Calculations on Ru(PF3)* on mixed Ru/Si-terminated RuSi(110) (CsCl structure) with rev-vdW-DF2 yield a shortest bond from adsorbate Ru to surface Si of 2.27 Å, a shortest bond from adsorbate Ru to surface Ru of 2.71 Å, a Ru-P bond length within the adsorbate of 2.22 Å and a F-P bond length within the adsorbate of 1.59 Å. Calculations on RuO3 on Si-precovered Ru(0001) (15.7 Si/nm²) (cell cross-section 1.02 nm^2) with rev-vdW-DF2 (remark: the surface itself rearranges; an adsorbed state may be short-lived; the layer is metastable) yield a shortest bond from adsorbate Ru to surface Si of 2.14 Å, a shortest bond from adsorbate O to surface Si of 1.73 Å and a longest Ru-O bond length within the adsorbate of 2.21 Å.